Calculated properties

r²SCAN shifted to the HSE06 gap + SOC predicts that Bi2O2(SO4) in C2/c has a refractive index in the long-wavelength limit of 2.22, a high-frequency relative permittivity of 4.93, an optical constant n at 589 nm of 2.31, a long-wavelength refractive-index anisotropy of 0.110, a refractive-index anisotropy at 589 nm of 0.128 and a constringence of 19. DFT (r2SCAN) predicts that LaYGaAl in Amm2 has a mean atoms-in-molecules (AIM) basin volume for La of 26.2 Å³, a mean atoms-in-molecules (AIM) basin volume for Y of 20.0 Å³, a mean atoms-in-molecules (AIM) basin volume for Ga of 33.2 Å³ and a mean atoms-in-molecules (AIM) basin volume for Al of 28.6 Å³. r²SCAN+rVV10 predicts that SnTe5 in C2/m has a L* of 79, an a* coordinate in CIELAB color space of 2, a b* of -7 and a CIELAB chroma C* of 8. DFT (r2SCAN) gives HfAg4Zn5 in P4/mmm a hyperbolic window width of 0.00 eV and an average interband dielectric loss factor ε″ over the 800–2500 nm band of 49. DFT (r2SCAN) gives Zr2InB2 in Cmmm a L* of 78, an a* coordinate in CIELAB color space of -1, a b* of 1 and a CIELAB chroma C* of 1. DFT (r2SCAN) gives Cu2MnSnSeS3 in Cm a 46 component of the elastic stiffness tensor in Voigt notation of 0.0 GPa. DFT (r2SCAN) gives Y2CuAuGe2 in P3m1 a shortest Cu–Ge bond length of 2.54 Å, a shortest Au–Ge bond length of 2.57 Å, a shortest Y–Ge bond length of 2.94 Å and a shortest Y–Au bond length of 2.98 Å. DFT (r2SCAN) gives La2Ga3Ge in P-6m2 a mean atoms-in-molecules (AIM) basin volume for La of 24.1 Å³, a mean atoms-in-molecules (AIM) basin volume for Ga of 22.6 Å³ and a mean atoms-in-molecules (AIM) basin volume for Ge of 25.3 Å³. DFT (r2SCAN) gives CaMg4Cu in Pmma a mean Bader effective charge Q_B of Ca of 1.28 e, a mean Bader effective charge Q_B of Mg of 0.67 e and a mean Bader effective charge Q_B of Cu of -3.95 e. r²SCAN+rVV10 gives Tl5AsSe in P2_1/m a Fermi-level DOS including spin-orbit effects of 0.21 per eV per atom. DFT (r2SCAN) predicts that Mg5SnO4(BO3)2 in C2/m has a calculated band-gap energy of 4.9 eV. DFT (r2SCAN) predicts that MnFeSn in Cmcm has a 44 component of the elastic stiffness tensor in Voigt notation of 36.0 GPa, a 55 component of the elastic stiffness tensor in Voigt notation of 51.6 GPa and a 66 component of the elastic stiffness tensor in Voigt notation of 64.4 GPa. DFT (r2SCAN) gives CaAlH5 in P2_1/c an electron effective mass at 20° from the normal to the bc plane of 0.72 m_e, a m_e*[010] of 0.76 m_e and an effective electron mass at 20° to the c direction of 0.92 m_e. DFT (r2SCAN) predicts that ScMnNiP2 in I-4m2 has a largest on-site spin moment (sphere-integrated) of 2.68 μ_B. DFT (r2SCAN) gives K3NpMo2O10 in P-1 an unsigned on-site spin magnetic moment (Np, w/ SOC) of 1.45 μ_B. r²SCAN+rVV10 gives BiSbSe3 in Pnma a number of electrons in occupied 4p states per Se atom of 4.5 and a band center ε_4p − E_VBM of occupied Se states of -2.31 eV. r²SCAN+rVV10 gives C11H10BrF3N2O3S in P-1 a number of electrons in occupied 2p states per N atom of 3.3, a band center ε_2p − E_VBM of occupied N states of -4.75 eV, a number of electrons in occupied 3p states per S atom of 1.4, a band center ε_3p − E_VBM of occupied S states of -5.67 eV, a number of electrons in occupied 4p states per Br atom of 4.8 and a band center ε_4p − E_VBM of occupied Br states of -1.59 eV. r²SCAN+rVV10 shifted to the HSE06 gap predicts that ZnC2O4·4H2O in P3_121 has an ordinary refractive index at 589 nm of 1.52 and a n (E ∥ c, λ = 589 nm) of 1.53. DFT (r2SCAN) predicts that NbV3C2 in Imma has a 450 nm reflectance of 51 %, a 550 nm reflectance of 53 %, a 633 nm reflectance of 53 % and a 650 nm reflectance of 53 %. DFT (r2SCAN) gives Ba2MoO5 in Pna2_1 a bulk modulus B of 63.0 GPa. r²SCAN+rVV10 gives K3CrS4 in Fmm2 an electronic density of states at the Fermi level N(E_F) of 0.59 per eV per atom. r²SCAN+U+rVV10 predicts that Co5FeO12 in C2/m has an energy above the ground-state hull of 214 meV/atom and a crystal density of 5.06 g/cm³. r²SCAN+rVV10 gives Na2ScGaBr6 in R3 a mean Bader effective charge Q_B of Na of 0.88 e, a mean Bader effective charge Q_B of Sc of 1.93 e, a mean Bader effective charge Q_B of Ga of 0.69 e and a mean Bader effective charge Q_B of Br of -0.73 e. DFT (r2SCAN) predicts that Na2CuSiS4 in I-4 has a magnetic moment at the Cu site of 0.42 μ_B and a magnetic moment at the S site of 0.08 μ_B. DFT (r2SCAN) gives ZrPt2 in Pnma a position of the reflectivity dip of 480 nm and a R at the reflectance dip of 46 %. r²SCAN+rVV10 predicts that C8H8O14P2Sn4 in P2_1/c has a 46 component of the elastic stiffness tensor in Voigt notation of 5.0 GPa. DFT (r2SCAN) predicts that PrMg12 in I4/mmm has a shear modulus μ of 31.5 GPa, an E-modulus of 75.1 GPa, a Poisson ratio (ν) of 0.19, a crystal density of 2.31 g/cm³, a bulk modulus B of 40.6 GPa and a universal anisotropy factor A_U of 0.16. DFT (r2SCAN) gives TaV5C4 in C2/m a worst-axis resistivity scaling figure of merit ρ_0 × λ of 26.7 ×10⁻¹⁶ Ω m². DFT (r2SCAN) gives YbRh(CO3)2 in P-1 a net magnetization of 0.10 T and a spin polarization ratio at the Fermi level of 100 %. DFT (r2SCAN) gives Ti4PdIn in P4/mmm a V_zz(Pd) of -10.5 ×10²¹ V/m², an asymmetry parameter η of the Pd EFG tensor of 0.00, a magnitude of e²qQ/h at the Pd site of 167 MHz, a highest pure quadrupole resonance frequency of palladium of 50.1 MHz, a V_zz(In) of -4.00 ×10²¹ V/m² and an asymmetry parameter η of the In EFG tensor of 0.00. DFT (r2SCAN) gives Ba3Pt3Sn in Cmcm an average volume per atom of 29 Å^3/atom. DFT (r2SCAN) gives Ca5AgSn4 in P4/mmm a shortest Ca–Ag bond length of 3.17 Å and a shortest Ca–Sn bond length of 3.30 Å.